First-principles data

* ZnP2S6 (C2/c, #15), missing zinc atom, in the growth regime where the defect forms most readily: r2SCAN with HSE06 band edges (remark: further charges may be stable) formation energy E_f of the defect with charge +2 for a Fermi level at the top of the valence band -0.43 eV, formation energy E_f of the defect with charge +1 for a Fermi level at the top of the valence band 0.76 eV, formation energy E_f of the defect with charge 0 for a Fermi level at the top of the valence band 1.01 eV, formation energy E_f of the defect with charge -2 for a Fermi level at the top of the valence band 3.46 eV
* cubic BAs (F-43m, #216), silicon-on-boron substitution complexed with a silicon-on-boron substitution: HSE06 hybrid DFT pairing energy (Si_B^• + Si_B^• ⇌ (Si_B-Si_B)^••, > 0 is attractive) -0.47 eV, pairing energy (Si_B^• + Si_B^• + e⁻ ⇌ (Si_B-Si_B)^•, > 0 is attractive) -0.10 eV, pairing energy (Si_B^• + Si_B^• + 2 e⁻ ⇌ (Si_B-Si_B)^×, > 0 is attractive) 0.25 eV
* Sr2FeIr (R3m): r2SCAN+rVV10 DOS at E_F with SOC 0.57 per eV per atom
* La5V3O7S6 (Pmmn, #59), (011) surface plane, outermost layer S, subsurface O (out of OS), V (out of VO), half a layer of La, O (out of VO), LaOS, S (out of OS) and O: r2SCAN meta-GGA work function Φ 4.83 eV